formula & symmetry & system & functional & remark & result \\
\hline
calcium triphosphide (CaP3) & C2/m & (110) surface, 10.6-Å-thick slab & HSE06 & - & work function 4.15 eV \\
Fe1 Ga1 Mn1 V1 & F-43m & (110) surface, 8.0-Å-thick slab & PET-OMat-S (machine-learned potential) & - & surface energy 2.10 J/m2 \\
Ba1 O8 Sn3 Sr1 & Cm & - & AM05 & - & theoretical band gap 2.26 eV \\
Ca2 Rh3 Zn1 & R-3m & neutral Zn-on-Rh antisite defect (Zn_Rh), 24-atom supercell, elemental reference states & HSE06 & doubtful: it includes the strain energy of another functional's geometry & defect formation energy -0.12 eV \\
Co1 Ir1 & R-3m & - & HSE06 & - & density of states within about 0.2 eV of the Fermi level 0.696 states/eV per atom; spin polarisation near the Fermi level -22.44 %; largest spin moment on one atom 2.171 μB \\
half-Heusler NbIrGe & - & neutral Ge vacancy (V_Ge), 48-atom supercell, elemental reference states & r2SCAN & - & defect formation energy 5.02 eV \\
BeCd4S5 & I-4 & - & N12-SX & - & theoretical band gap 2.74 eV \\
Cu1 Rh2 Si1 & Fm-3m & - & optB88-vdW & - & density of states within about 0.4 eV of the Fermi level 0.457 states/eV per atom \\
Ge4 Ir1 & P3121 & Re incorporated on the Ir sublattice (Re_Ir), site fraction 1/6 & SevenNet-0 (machine-learned potential) & - & substitution energy 1.06 eV \\
Rb2KAt3 & P-3m1 & neutral K vacancy, 24-atom cell & PBEsol & doubtful: the moment doesn't fit the electron count, so bands are partly filled on this k-mesh & net spin moment of the cell 0.720 μB; largest spin moment on one atom 0.093 μB \\
Au1 In4 Pd1 & P4/mmm & (101) surface, 7.4-Å-thick slab & HSE06 & doubtful: it includes the strain energy of another functional's geometry & surface energy 0.71 J/m2 \\
Bi1 S6 Sc3 & P21/m & (010) surface, 7.5-Å-thick slab & r²SCAN+rVV10 & - & electron affinity 4.15 eV \\
potassium metaniobate (KNbO3) & P4mm & Ni incorporated on the Nb sublattice (Ni_Nb), 25% Ni substitution & BEEF-vdW & - & net spin moment of the cell 0.907 μB; largest spin moment on one atom 0.089 μB \\
Rb2 Sn1 Sr1 Te4 & I-42m & (001) surface, 19.9-Å-thick slab & HSE06 & - & surface energy 0.43 J/m2 \\
Ti10Sn7 & P-31m & - & PET-OMAD-S (machine-learned potential) & - & bulk modulus 104 GPa \\
rock salt columbium carbide & Fm-3m & - & LDA & - & density of states within about 0.4 eV of the Fermi level 0.374 states/eV per atom \\
Nb1 Pd1 Pt1 Rh1 & I-4m2 & - & HSE06 & - & density of states within about 0.4 eV of the Fermi level 0.444 states/eV per atom; shear modulus (Hill average) 110.3 GPa; Young's modulus (Hill average) 290.0 GPa; elastic constant C11 338.7 GPa; elastic constant C12 224.5 GPa; elastic constant C13 208.9 GPa \\
Ag1 Cu1 Ga2 Se3 Te1 & P1 & - & HSE06 & - & energy of formation -0.54 eV/atom \\
Ba7BiSb2O2 & I4/mmm & neutral O vacancy, 24-atom cell, from the pure elements & PBEsol & - & defect formation energy 6.35 eV \\
As1 Cu1 Zr4 & P4/mcc & Au incorporated on the Cu sublattice (Au_Cu), site fraction 1/4 & PBEsol & - & substitution energy -0.96 eV \\
BeTe & F-43m & Pd substituting for Be, 1 in 27 & r2SCAN & doubtful & net spin moment of the cell 2 μB \\
ordered Ba0.5Sr2.5Mg2 & P4/mmm & neutral Sr vacancy (V_Sr) (site 1 of 3), 40-atom supercell, elemental reference states & TM & doubtful: it includes the strain energy of another functional's geometry & defect formation energy 1.75 eV \\
Bi2 O8 Sb1 V1 & I-4 & - & optB88-vdW & - & mean electron mass 2.54 m_e \\
Co2 Ni1 Rb2 S4 & Fmmm & - & PBEsol & - & volume 21.4 Å³/atom \\
Au1 Ba1 Bi2 Pt1 & - & (100) film, approximately 10 Å thick, indexed in the unit cell of the ordered structure & HSE06 & - & density of states within about 0.2 eV of the Fermi level 0.360 states/eV per atom \\
HfTe & P4/nmm & sheet, 2 layers & r²SCAN+D3(BJ) & - & density of states within about 0.2 eV of the Fermi level 0.629 states/eV per atom \\
Ir3 Ru2 Zn1 & P4/mmm & - & r2SCAN & - & theoretical band gap 0.00 eV \\
Hf2 Se8 Sn1 Zr1 & P3m1 & Br incorporated on the Se sublattice (Br_Se) (site 3 of 8), site fraction 1/24 & r²SCAN+D3(BJ) & doubtful: the moment doesn't fit the electron count, so bands are partly filled on this k-mesh & theoretical widest gap near the Fermi level 0.310 eV; theoretical gap between filled and empty levels 0.000 eV \\
Ga1 Ni2 Ti2 & P4/mbm & (100) surface, 10.0-Å-thick slab & HSE12s & doubtful: it includes the strain energy of another functional's geometry & surface energy 2.39 J/m2 \\
zinc diarsenide (ZnAs2) & P43212 & (001) surface, 9.7-Å-thick slab & HSE06 & - & ionization energy 5.09 eV \\
InAlS3 & C2/m & neutral Al interstitial, 30-atom cell, from the pure elements & rVV10 & - & defect formation energy -1.20 eV \\
Al5 As4 Ga1 Sb2 & P3m1 & neutral As vacancy (V_As) (site 3 of 4), 48-atom simulation cell & LDA & doubtful: the moment doesn't fit the electron count, so bands are partly filled on this k-mesh & theoretical gap between filled and empty levels 0.000 eV \\